Computed values

- Ga1 In1 O4 Zn1, recoiling O atom, layered, Ga/Zn-ordered structure, axes b < a < c, bonded to 3 In and 1 Zn, 182-atom cell at 0 K, kicked along [-0.74 1 -0.52], 51° from pointing at a bonded neighbour, on a line that passes 0.7 Å from the Ga atom 3.8 Å ahead: r2SCAN molecular dynamics (remark: may be off, as a trajectory didn't conserve energy well) maximum displacement of the primary knock-on atom after a recoil of 17.2 eV 2.87 Å
- S2 W1, recoiling W atom, 2H stacking, CN = 6 (S), N = 150 atoms, T = 0 K, lattice from r2SCAN+rVV10, recoil tilted ~3° from [-1010], 38° from the vector to a bonded atom, impact parameter b = 1.5 Å for the S 1.9 Å downrange: r2SCAN molecular dynamics maximum displacement of the primary knock-on atom after a recoil of 6.91 eV 0.83 Å, maximum displacement of the primary knock-on atom after a recoil of 11.9 eV 1.15 Å, maximum displacement of the primary knock-on atom after a recoil of 17.2 eV 1.39 Å, maximum displacement of the primary knock-on atom after a recoil of 24.8 eV 1.66 Å, maximum displacement of the primary knock-on atom after a recoil of 29.7 eV 2.40 Å, maximum displacement of the primary knock-on atom after a recoil of 35.7 eV 4.07 Å
- BN in F-43m, recoiling B atom, bonded to 4 N, 184-atom cell at 0 K, kicked about 3° off [110], 38° from pointing at a bonded neighbour, on a line that passes 0.1 Å from the B atom 2.5 Å ahead: r2SCAN molecular dynamics maximum displacement of the primary knock-on atom after a recoil of 74 eV 3.80 Å, maximum displacement of the primary knock-on atom after a recoil of 81 eV 3.78 Å, maximum displacement of the primary knock-on atom after a recoil of 88.7 eV 3.79 Å